r²SCAN+U predicts that CaCdMnF6 [P4_2nm, No. 102] has a volume per atom of 14.7 Å3/atom.

r²SCAN+rVV10 gives Ba3PbBr4F4 [P4mm, No. 99] an electron occupation of the 4p subshell per bromine atom of 5.7, an occupied Br 4p band center relative to the valence band maximum of -0.80 eV, an electron occupation of the 2p subshell per fluorine atom of 5.8 and an occupied F 2p band center relative to the valence band maximum of -2.88 eV.

r2SCAN predicts that Na2Ta2(P2O7)3 [P6_3/m, No. 176] has a m*_DOS (electrons) of 1.9 m_e, an effective conduction band density of states (300 K) of 6.8e+19 cm^-3, an energy separation to the next conduction band of 0.00 eV, a hole effective mass of 6.2 m_e, a valence band DOS mass of 6.0 m_e and an effective density of states for holes at room temperature of 3.7e+20 cm^-3.

r²SCAN+rVV10 gives KAg2RhCl6 [R-3, No. 148] a calculated min. direct gap of 1.89 eV.

r2SCAN gives La3NiGe3 [C2/m, No. 12] a modulus of rigidity (G) of 35.6 GPa, an E of 91.0 GPa, a Poisson coefficient of 0.28, a volumetric mass density of 6.81 g/cm3, an incompressibility K of 67.9 GPa and a Ranganathan–Ostoja-Starzewski anisotropy index of 0.65.

r2SCAN predicts that Ba3SrY8Cu4O20 [Pm, No. 6] has a calculated energy band gap of 1.47 eV.

r²SCAN+rVV10 predicts that K3AlBi2 [Ibam, No. 72] has an Al-site V_zz of -0.22 ×10²¹ V/m², an asymmetry parameter η of the Al EFG tensor of 0.57, a magnitude of the Al quadrupole coupling constant of 0.775 MHz, an Al NQR frequency ν_NQR (highest line) of 0.220 MHz, a Bi-site V_zz of -40.3 ×10²¹ V/m² and an asymmetry parameter η of the Bi EFG tensor of 0.23.

r2SCAN gives VMn2Co [P4/mmm] a magnitude of the Mn quadrupole coupling constant of 7.63 MHz, a Mn NQR frequency ν_NQR (highest line) of 2.29 MHz, a Co-site V_zz of 0.13 ×10²¹ V/m², an asymmetry parameter η of the Co EFG tensor of 0.00, a magnitude of the Co quadrupole coupling constant of 1.30 MHz and a Co NQR frequency ν_NQR (highest line) of 0.279 MHz.

r2SCAN gives NaScGe2O6 [C2/c] a magnitude of the Sc quadrupole coupling constant of 5.87 MHz, a Sc NQR frequency ν_NQR (highest line) of 1.23 MHz, a Ge-site V_zz of -7.06 ×10²¹ V/m², an asymmetry parameter η of the Ge EFG tensor of 0.29, a magnitude of the Ge quadrupole coupling constant of 33.4 MHz and a Ge NQR frequency ν_NQR (highest line) of 5.54 MHz.

r2SCAN predicts that Fr2NbOF5 [I4mm, No. 107] has a Fr-site V_zz of 4.38 ×10²¹ V/m², an asymmetry parameter η of the Fr EFG tensor of 0.16, a Nb-site V_zz of -12.2 ×10²¹ V/m², an asymmetry parameter η of the Nb EFG tensor of 0.00, a magnitude of the Nb quadrupole coupling constant of 94.5 MHz and a Nb NQR frequency ν_NQR (highest line) of 15.8 MHz.

r²SCAN+rVV10 gives RbK3Ag2Sb2 [Pm] an electron occupation of the 5s subshell per antimony atom of 1.7, an occupied Sb 5s band center relative to the valence band maximum of -8.15 eV, an electron occupation of the 5p subshell per antimony atom of 4.5 and an occupied Sb 5p band center relative to the valence band maximum of -0.89 eV.

r2SCAN gives Th4Pd10In21 [C2/m] an E_f of -0.57 eV per atom.